DFT results

Si [Fd-3m], Pb on Si's site at the Lomer edge dislocation, Burgers vector 1/2⟨110⟩, line along ⟨110⟩, glide plane (001), core structure: 5/7 ring, one defect per 15.4 Å of line by r2SCAN (remark: this method missed its lab check; the crystal between the cell's cores is strongly sheared) => binding energy to the dislocation (positive if they attract, charge 0) 1.25 eV
(101)-oriented α-cristobalite SiO₂ with a single-silanol surface concentration of 4.9 × 10¹⁴ cm⁻², Si atom (in a molecule with no bond to the surface; bonded to N and 3 C) of intact adsorbed SiMe3(NEt2), adsorption density 0.61 nm⁻² by PBEsol ΔSCF on r2SCAN+rVV10 geometries (remark: not checked against measurements) => core-level Si 2p3/2 binding-energy shift (relative to Si bonded to N and 3 C in gaseous SiMe3(NEt2)) 0.15 eV
gaseous Ir(SiH3)(CO)3, name: tricarbonyl(silyl)iridium by ωB97M-V//ωB97X-D3(BJ) => ground-state spin multiplicity 1
the gas-phase reaction La(Me-amd)3 → La(Me-amd)2 + Me-amd, Me-amd: N,N'-dimethylacetamidinato by a collision-limit estimate on ωB97M-V//PBE0-D3(BJ) (remark: not checked against measurements) => log10 of an upper bound on the high-pressure rate constant in s⁻¹ (200 °C) -31.6, log10 of an upper bound on the high-pressure rate constant in s⁻¹ (300 °C) -22.7, log10 of an upper bound on the high-pressure rate constant in s⁻¹ (400 °C) -16.5
gas-phase reaction SiH3(NSi2H6) → SiH2(NSi2H6) + H, NSi2H6: disilylamido by r2SCAN-D4//PBE0-D3(BJ) => bond dissociation enthalpy at 298 K 363.1 kJ/mol
tetragonal (P42/nmc) ZrO2 with Ga on 3.12% of the cation sites and F on 1.56% of the anion sites, stress-free, one quasi-random Zr31GaO63F cell by r2SCAN+rVV10 (remark: not checked against measurements) => shortest edge of the pseudocubic cell 5.078 Å, middle edge of the pseudocubic cell 5.079 Å, longest edge of the pseudocubic cell 5.208 Å
AlN, complex formed by a P-on-N substitution and a N vacancy (P_N–V_N), lowest-energy structure on the migration pathway by PBEsol (remark: a rival form or path lies close; not checked against measurements) => relaxation volume (charge +1, Fermi level at the valence band top) 13.4 Å³, relaxation volume (charge +1, Fermi level at the conduction band bottom) 20.0 Å³
H/O/TiN(111) with a full O layer on the next-layer N sites and an H:O ratio of 1:3, H sitting on O, reaction O-H* + MoCl5 → O-MoCl4* + HCl at a full inhibitor layer of trimethoxy(propyl)silane (bound by Si(nPr)(OMe)3 + H* → SiC5H13O2* + CH4O; 1.8 per nm²), lateral cell area: 1.62 nm² by rev-vdW-DF2//r2SCAN+rVV10 (remark: not checked against measurements; from a constrained structure, not a true saddle; the adsorbed precursor is ionized, so this holds only at about one per cell) => activation barrier (from the adsorbed state) 1.00 eV
gaseous NiH2, name: nickel dihydride by ωB97M-V//ωB97X-D3(BJ) (remark: not checked against measurements; a ground state's spin is unsure) => adiabatic ionization energy (the cation is rearranged) 7.26 eV, vertical electron affinity 1.24 eV, adiabatic electron affinity 1.81 eV
MoO(NH)* dissociation to Mo(NH)* and O* on the Mo/N termination of β-Mo₂N(001) by harmonic transition-state theory on RPBE//rev-vdW-DF2 (remark: the saddle has no imaginary mode on a rigid slab) => log10 of the forward rate constant in s⁻¹ (200 °C) -11.5, log10 of the forward rate constant in s⁻¹ (300 °C) -7.2, log10 of the forward rate constant in s⁻¹ (400 °C) -4.1
MgO, Sc-on-Mg substitution (Sc_Mg) by DD-RSH-CAM => distance from the Sc atom to its nearest neighbour, O (charge +1) 2.09 Å, displacement of the Sc atom from the lattice site (charge +1) 0.01 Å
free-standing (110) slab of polar orthorhombic (Pca21) HfO₂ with 8 cation layers, polar axis ∥ c, double-sided HF adsorption at 3 per 36 Å² per face by one-shot HSE06 on r2SCAN+rVV10 orbitals and geometries (remark: not checked against measurements; sensitive to the arrangement of H; the k-mesh can miss a band edge) => electron affinity (from the bulk band edge, mean of both faces) 2.38 eV
a-InGaZnO₄ (6.9 OH/nm²), aniline adsorbed, lateral cell area: 1.16 nm² by transition-state theory on HSE06-D3(BJ)//r2SCAN+rVV10 (remark: not checked against measurements; one patch of a glass that a learned potential made; the slab has a lower form) => Arrhenius activation energy of molecular desorption (250 °C) 1.07 eV, log10 of the rate constant of molecular desorption in s⁻¹ (150 °C) 5.6, log10 of the rate constant of molecular desorption in s⁻¹ (250 °C) 8.1, log10 of the rate constant of molecular desorption in s⁻¹ (350 °C) 9.7, log10 of the rate constant of molecular desorption in s⁻¹ (450 °C) 10.9
P-doped Σ3 (111)[11̄0] symmetric tilt grain boundary of fcc Rh, optimal segregation site, A = 0.75 nm² per solute atom by r2SCAN => shortest P-Rh distance from the solute 2.50 Å, Bader charge of the P solute -0.09 e, Voronoi volume of the P solute 13.3 Å³
Pca2₁ HfO₂ with an uncompensated oxygen-vacancy concentration of 3.12% of the O sublattice, epitaxial (001) film, 0% in-plane biaxial strain, Hf₃₂O₆₂ supercell, single domain, 1 = long axis, 3 = direction of P with fluorite as reference by r2SCAN (remark: not checked against measurements) => elastic constant C44 96 GPa, elastic constant C55 93 GPa, elastic constant C66 136 GPa
a Si dangling bond (backed by three N) near the interface of Si3N4 on the polar faces of Al0.25Ga0.75N, 5.1 Å into the amorphous Si3N4 from interface 2, the N face, (000-1), of Al0.25Ga0.75N against Si3N4, total charge 0, reaction: Si-H + H′2 → Si-H′ + HH′ by r2SCAN (remark: one path at one site in one model; the products have a lower arrangement; not checked against measurements) => reverse barrier 0.56 eV, reaction energy (final less initial state) 1.72 eV
gaseous SeO3, name: selenium trioxide by ωB97M-V without VV10//ωB97X-D3(BJ) (remark: not checked against measurements) => mean static electronic polarizability 5.36 Å³
amorphous InGaZn₄O₇ capped with amorphous Al₂O₃, Zn atom (bonded to 3 O at 1.97 to 2.09 Å and 1 C at 2.04 Å; bonded to the added C; 3.8 Å into the amorphous InGaZn4O7 from the interface) at C on O's site with added H (charge 0; spin moment 1 μB; 1.4 Å into the amorphous InGaZn4O7 from the interface) in a stack by HSE06 (remark: one small model of the interface; includes a wider rearrangement of the stack; a lower structure may be missing) => intrinsic-atomic-orbital (IAO) charge of Zn (ground state) 1.43 e
zinc-blende GaAs [F-43m], Ru on Ga's site, charge +1, no free-carrier scattering, 1e20 defects/cm³, 300 K, relaxation-time approximation by r2SCAN + T-matrix and Boltzmann transport (remark: this method missed its lab check on dopants that give free carriers; the defect's scattering is probably a little low) => phonon frequency (below which 50% of the heat is carried) 1.7 THz, phonon mean free path (below which 50% of the heat is carried) 210 nm
amorphous In-Ga oxide (In:Ga = 2:1), O atom (bonded to 1 In and 2 Ga; 2.90 Å from the defect) at an O vacancy (charge 0; the missing O was bonded to 1 In and 2 Ga; nearest metals In at 1.7 Å, Ga at 1.8 Å, Ga at 2.5 Å, Ga at 3.3 Å and In at 3.4 Å) by LAK on r2SCAN geometries (remark: such values missed their lab check; a learned potential made the glass; includes a lasting rearrangement of the glass) => quadrupole coupling C_Q of ¹⁷O 4.92 MHz
N2 adsorbed on Ru(0001), with a quarter layer of O in hcp hollows (2×2), coverage 0.99 per nm², intact by r2SCAN+rVV10 => net Bader charge on the adsorbate -0.18 e, work function change on adsorption 0.03 eV
first TS of the aqueous Si(OSiH₃)(OH)₂-OSiH₃ + H₂SO₄ reaction (Si-O bond breaking, cluster model of SiO₂), 3 further explicit waters, etchant at 1 mol/L, its parts already together, associative path; at this point: Si-O forms and 2 H transfers by B3LYP-D4/C-PCM => Si-O distance (bond to the leaving group) 1.745 Å, magnitude of the imaginary frequency 585 cm-1, Si-O distance (forming bond) 2.016 Å, angle between the forming bond and the bond to the leaving group 177 degrees
the gas-phase reaction Zr(MeCp)2Me(OMe) + NH3 → Zr(MeCp)2(NH2)(OMe) + CH4 by transition-state theory on r2SCAN-D4//PBE0-D3(BJ) (remark: not checked against measurements; the barrier from the reactants' complex may be much higher) => log10 of the rate per molecule in s⁻¹ under 100 Pa of the co-reactant (200 °C) -6.8, log10 of the rate per molecule in s⁻¹ under 100 Pa of the co-reactant (300 °C) -5.2, log10 of the rate per molecule in s⁻¹ under 100 Pa of the co-reactant (400 °C) -4.1
CuAu-I ordered In₀.₅Ga₀.₅As [P4̄m2, tetragonal], Ga vacancy (V_Ga), μ_tot(q = -2) = 1 μB, μ_tot(q = -3) = 0 μB by HSE06 (remark: such values missed their lab check) => emission width at 0 K (hole capture at charge -3) 0.08 eV
uncovered (110) face of molybdenum, S atom (bonded to H and C, and to 2 Mo of the surface) of intact adsorbed MeSH, adsorption density 0.89 nm⁻² by RPBE ΔSCF on r2SCAN+rVV10 geometries (remark: not checked against measurements; at best metastable, as a reacted form is lower) => core-level S 2p3/2 binding-energy shift (relative to S bonded to H and C in gaseous MeSH, after adding the adsorbate-free surface's work function) -0.91 eV
a-Ga₂O₃, Ga atom (bonded to 5 O at 1.88 to 1.98 Å), quenched structure 1, no defects by r2SCAN with semicore states (remark: such values missed their lab check; a learned potential made the glass; the sign means little, as η is near 1) => quadrupole coupling C_Q of ⁷¹Ga 19.6 MHz
gas-phase reaction Ga(OEt)3 + NH3 → Ga(NH2)(OEt)2 + EtOH by transition-state theory on r2SCAN-D4//PBE0-D3(BJ) (remark: not checked against measurements; the saddle lies below the separated products; the reactants first form a complex; the barrier from the reactants' complex may be much higher) => log10 of the rate per molecule in s⁻¹ under 100 Pa of the co-reactant (200 °C) 5.7, log10 of the rate per molecule in s⁻¹ under 100 Pa of the co-reactant (300 °C) 5.1, log10 of the rate per molecule in s⁻¹ under 100 Pa of the co-reactant (400 °C) 4.8
gaseous PCl2(OSiMe3)⁺, doublet, cation of: dichloro(trimethylsiloxy)phosphine by ωB97X-D3(BJ) => shortest P-Cl distance (center to ligand) 1.956 Å, longest P-Cl distance (center to ligand) 1.968 Å, P-O distance 1.510 Å, Cl-P-Cl angle 109 degrees, smallest Cl-P-O angle 110 degrees, largest Cl-P-O angle 113 degrees
rutile MgF2 [P42/mnm], interstitial Si by r2SCAN (remark: the guest may have taken a host atom's site) => distance from the Si atom to its nearest neighbour, F (charge +2) 1.69 Å
gaseous Si(iBu)F2, name: difluoro(isobutyl)silicon by ωB97M-V//ωB97X-D3(BJ) (remark: not checked against measurements) => vertical ionization energy 8.30 eV, adiabatic ionization energy 6.89 eV, vertical electron affinity 1.01 eV, anion vertical detachment energy 2.29 eV
an isolated pair of neutral Se and Os atoms, lowest electronic state found, positive if the Os end is positive by scalar-relativistic r2SCAN => dipole moment (0.8 Å apart) -2.51 D, dipole moment (0.9 Å apart) -1.72 D, dipole moment (1 Å apart) -0.87 D, dipole moment (1.1 Å apart) -1.91 D, dipole moment (1.2 Å apart) -1.71 D, dipole moment (1.3 Å apart) -1.13 D
cubic Li₂AuIn [F4̄3m, cubic] by TASK (remark: not checked against measurements) => product ρλ of resistivity and mean free path (constant mean free path) 9.95 ×10⁻¹⁶ Ω m²